Calculated properties

ordered AlSb0.125As0.875 (F-43m), substitutional chromium impurity at the aluminum site, site 16e of an ordered alloy, neighbours 3×As and 1×Sb, ⟨d⟩ = 2.49 Å; r2SCAN with HSE06 band edges (remark: this method missed its lab check on levels); ZPL for capture of a valence-band hole (initial charge state -1) 1.17 eV
ordered In0.5Al0.5P (P-4m2), substitutional rhodium impurity at the aluminum site; DD-RSH-CAM (remark: a lower state may be missing); ZPL energy for electron capture by the +1 charge state 1.90 eV; Franck–Condon shift for electron capture at charge +1 0.28 eV; mean phonon energy Eph for capture of an electron by the +1 charge state 29 meV; lower-bound Huang-Rhys factor for capture of an electron by the defect with charge +1 9.4; classical electron capture barrier ΔEb (initial charge +1) 2.39 eV; PL peak position for radiative electron capture by the +1 charge state 1.62 eV
tetragonal MgF2, substitutional barium impurity at the magnesium site; r2SCAN with HSE06 band edges + a polaron self-interaction correction; ZPL energy for electron capture by the +1 charge state 7.55 eV; Franck–Condon shift for electron capture at charge +1 2.60 eV; mean phonon energy Eph for capture of an electron by the +1 charge state 63 meV; lower-bound Huang-Rhys factor for capture of an electron by the defect with charge +1 41.1; classical electron capture barrier ΔEb (initial charge +1) 2.36 eV; emission bandwidth at 300 K for electron capture by a center of charge +1 1.04 eV
ordered ZnSe0.25S0.75 (P-43m), substitutional platinum impurity at the zinc site, chemically ordered alloy; r2SCAN with HSE06 band edges; ZPL for capture of a valence-band hole (initial charge state -1) 1.78 eV; Franck–Condon shift for hole capture at charge -1 0.51 eV; average phonon energy for hole capture in charge state -1 18 meV; Huang–Rhys factor S (lower bound, hole capture, q = -1) 28.3; classical barrier ΔEb for non-radiative hole capture in the -1 charge state 0.81 eV; luminescence band width at 300 K for capture of a hole by the defect with charge -1 0.39 eV